First-principles data

dysprosium oxide (space group Ia3̄, #206), Pt incorporated on the Dy sublattice, Wyckoff 24d, CN = 6 (O), d_avg = 2.28 Å; r2SCAN meta-GGA; Pt–O nearest-neighbour bond length for charge 0: 2.06 Å; Δr(Pt) from the lattice site, q = 0: 0.15 Å; Pt–O nearest-neighbour bond length for charge -1: 2.01 Å; Δr(Pt) from the lattice site, q = -1: 0.85 Å; Pt–O nearest-neighbour bond length for charge -3: 2.02 Å; Δr(Pt) from the lattice site, q = -3: 1.31 Å
monoclinic HfO2 (space group P21/c), Ba on Hf's site next to a vacancy of O, charge -3, spin 1/2, on the O site with 3 Hf at a mean 2.08 Å, about C1 symmetry, nucleus: O with 4 Hf at 2.11 to 2.41 Å, 2.41 Å from the atom with the most spin; r2SCAN on HSE06 geometries (remark: in a test radical the isotropic part was over 25% off the all-electron value); a_iso(¹⁷O): -9.04 MHz; axial component of the ¹⁷O hyperfine tensor, (A∥ − A_iso)/2: -1.36 MHz
initially clean anatase TiO₂(001) after substitution of 7.0 O atoms per nm², each by 2 Br, reaction O(surface) + 2 HBr(g) → 2 Br(surface) + H2O(g), 1.28 nm² surface cell; r2SCAN+rVV10 (remark: not checked against measurements; a rebuilt layer, which a real surface needn't reach; the starting surface has a lower form); avg. reaction energy, zero to current coverage: -0.94 eV; avg. reaction energy, initial coverage 5.5 nm⁻², final coverage as stated: 0.01 eV
step in which adsorbed Hf(NH₂)F₃ and adsorbed H react to give adsorbed Hf(NH₂)F₂ and adsorbed HF on Hf/N-terminated HfN(100); optB88-vdW//rev-vdW-DF2 (remark: the same calculation in rev-vdW-DF2 missed its lab check; a lower path, on which other bonds change too, may exist; freeing the products takes more than this barrier; a much lower path may exist; the saddle is mainly another motion than the bond's breaking; a reactant or product has no intact minimum); activation energy relative to the separately adsorbed reactants: 3.22 eV
initially bare InP(110), after adsorbing 10.9 Br per nm², reaction 1/2 Br2(g) → Br(surface), 1.47 nm² cell; RPBE//r2SCAN+rVV10 (remark: r2SCAN+rVV10 missed its lab check on metals; a rebuilt layer, which a real surface needn't reach); avg. reaction energy, zero to current coverage: -0.99 eV; avg. reaction energy, initial coverage 8.2 nm⁻², final coverage as stated: -0.87 eV
the aqueous cleavage of the Si-Ge bond of SiH2(GeH3)-GeH3 (a cluster model of SiGe) by water, 1 further explicit water, in pure water, direct path with no adduct; LC-ωPBE-D3(BJ)/SMD//B3LYP-D4 (remark: this method missed its lab check); G_rel of the reactant complex (RC) at 25 °C, with the infinitely separated reactants set to zero: 21.2 kJ/mol; ΔG‡ relative to separated reactants (Si-O forming, Si-Ge breaking, H transfer, 25 °C): 158.5 kJ/mol; G(product complex) − G(separated reactants) at 25 °C: -26.8 kJ/mol
CH₃OH* → CH₂OH* + H* over Mo(110) carrying 1.1 PhMe/nm², surface cell area 1.75 nm²; r2SCAN+rVV10//rev-vdW-DF2 (remark: the same calculation in rev-vdW-DF2 missed its lab check on clean surfaces' barriers; any barrier to entering the layer is left out); ETS − E(gas-phase reactant): -0.15 eV
a-InGaZnO₄ obtained at a quenching rate of 270 K ps⁻¹, O atom (neighbours Ga at 1.80 Å (which has 4 O), Zn at 2.00 Å (5 O), In at 2.11 Å (6 O)), defect-free quenched configuration #7, spectral broadening 1 eV, measured ZnO peak used as the energy calibration standard; r2SCAN with half a core hole (remark: such values missed their lab check; a learned potential made the glass); X-ray absorption onset E_onset at the O K edge (0.25 Mb criterion): 531.74 eV; intensity-weighted mean energy of the O K-edge absorption (528–548 eV): 538.67 eV; X-ray absorption peak energy Ep (O K edge, 1st of 3 peaks): 534.6 eV; O K-edge XAS peak position (peak 2 of 3): 538.4 eV; O K-edge absorption peak energy (3rd of 3 peaks): 541.7 eV
CuCl(110), ligand transfer Cl* + Hhfac → hfac* + HCl, which hands hfac to a top Cu atom (originally bonded to 3 Cl), 1.60 nm² cell; r2SCAN+rVV10 (remark: this method missed its lab check on barriers; a lower path may exist; no saddle was found; the product has a lower form; the whole slab distorted, so it may not be the real surface); barrier height measured from the adsorbed state: 1.80 eV; overall barrier height with desorption, max(Ej − Ei) for state j after state i: 1.80 eV
1T-HfS2 (space group P-3m1), Bi on S's site; HSE06 hybrid DFT; Bi–S nearest-neighbour bond length for charge +5: 2.57 Å; Δr(Bi) from the lattice site, q = +5: 2.41 Å; Bi–S nearest-neighbour bond length for charge +4: 2.66 Å; Δr(Bi) from the lattice site, q = +4: 2.13 Å; Bi–S nearest-neighbour bond length for charge +3: 2.71 Å; Δr(Bi) from the lattice site, q = +3: 1.84 Å
gas-phase ion-pair formation e⁻ + AlCl3(PMe3) → AlCl2(PMe3)⁺ + Cl⁻ + e⁻; CCSD(T)//ωB97X-D3(BJ) (remark: not checked against measurements); thermochemical threshold at 0 K: 7.41 eV
AlSb (F-43m) with Te on 3.12% of the Sb sites (5.4×10²⁰ cm⁻³), periodic array of neutral dopants, at the undoped r2SCAN+rVV10 lattice, no spin-orbit coupling; LAK on r2SCAN geometries (remark: not checked against measurements); CBM-referenced L-valley energy of the dopant-free host: 0.216 eV; change in L-valley energy upon doping, measured from the conduction band edge: 0.005 eV; Γ-valley offset from the conduction band edge in the undoped material: 0.706 eV; doping-induced shift of the Γ valley relative to the conduction band edge: -0.032 eV
bixbyite indium(III) oxide (space group Ia-3, No. 206), Zn_{In}-Mo_{In}, charge +2, on the In site with 6 O at 2.13 to 2.23 Å, atom: Mo with 6 O at 1.81 to 2.18 Å, part of the defect; r2SCAN ΔSCF (remark: such values missed their lab check, which had only other elements); initial-state Mo 3d binding-energy shift with respect to the Mo_In defect with charge +3: -0.49 eV
gas-phase protolysis ScCp3 + N2H4 → Sc(NH2NH)Cp2 + CpH; r2SCAN-D4//ωB97X-D3(BJ) (remark: the same calculation in ωB97M-V missed its lab check on transition metals' reaction enthalpies); ΔH of reaction at 298 K: -18.2 kJ/mol
a (001) superlattice of perovskite BaTiO3 and BaZrO3, 2 and 2 cation planes in turn, stress-free, space group Pnc2, pseudocubic axes a ≤ b; r2SCAN+rVV10 (remark: not checked against measurements); avg. Ti polar shift ∥ a: 0.173 Å; average Ti polar off-centering along b: 0.173 Å; avg. Ti polar shift ∥ c: 0.000 Å
α-quartz GeO2 (space group P3121), Hf on Ge's site next to Hf on Ge's site, charge +1, spin 1/2, about C1 symmetry, nucleus: Ge with 4 O at 1.72 to 1.75 Å, 3.68 Å from the atom with the most spin; PBEsol on HSE06 geometries (remark: a lower, rearranged state exists; the sign means little, as η is near 1); ⁷³Ge NQCC (eQV_zz/h): 16.4 MHz